DFT results

Li$_{3}$AsO$_{4}$ (Pmn2$_{1}$) | r2SCAN | hole effective mass along the a axis: 3.7 m_0 | hole effective mass along the c axis: 5.2 m_0 | b-axis hole mass m$_{h}$,b: 5.7 m_0
O3-NaCoO2 (R-3m) | r²SCAN+U | hole effective mass m$_{h}$* in the (001) plane: 3.1 m_0 | hole effective mass along the c axis: 3.4 m_0